First-principles data

Crystal, Symmetry, Case, Method, Remark, Result
enargite-type Cu3SbS4, -, "Bi on the S site (BiS) (site 3 of 3), 1 in every 16 substituted", PET-MAD-S 1.6 (machine-learned potential), -, substitution energy E_sub 1.6 eV
B2 PdCu, -, "Bi on the Pd site (BiPd), 1 in every 16 substituted", r²SCAN, doubtful, DOS within ~0.4 eV of EF 0.482 states/eV per atom
(001) D0a MoNi3 surface, -, d_slab = 8.8 Å, AM05, -, DOS within ~0.2 eV of EF 0.823 states/eV per atom
PdPt4Te, Cm, -, PBEsol, -, average distance from Pd to its 12 nearest neighbors 2.884 angstrom; average distance from Pt to its 12 nearest neighbors 2.878 angstrom
Fe-Pt-Pd compound Fe4Pt3Pd2, "C2/m, no. 12", "(100) surface, d_slab = 8.0 Å", r²SCAN, -, magnetic moment 1.7 μ_B/atom
La2GaTe (lanthanum gallium telluride), "R-3m, no. 166", "(11-20) surface, d_slab = 10.8 Å", HSE06, -, calculated energy gap 0.0 eV
MgNi2In4, R-3m, "(10-11) surface, 11.1 Å film", HSE06, -, work function Φ 3.8 eV
Ta-Nb compound Ta6Nb, "C2/m, no. 12", "(100) surface, d_slab = 10.3 Å", HSE03, -, calculated energy gap 0.0 eV